First-principles data

An S vacancy (charge -2; spin moment 2 μB; 1.5 Å into the monolayer MoS2 from the interface; nearest its centre are Mo at 2.3 Å, Mo at 2.4 Å and Mo at 2.5 Å) in a stack of non-crystalline HfO2 on top of a single MoS2 monolayer was studied in PBEsol on HSE06+D3(BJ) geometries (remark: atoms' shifts narrowly missed their lab check; one small model of the interface), where its initial-state Mo 3d XPS shift produced by the defect at a single atomic site 4.1 Å from its center equals -0.59 eV and its initial-state O 1s XPS shift produced by the defect at a single atomic site 4.3 Å from its center equals -0.08 eV.